{"formula": "pyrite-type platinum diarsenide(210)", "xc": "DFT (r2SCAN)", "remark": "may be polar", "surface energy [J/m2]": 1.52}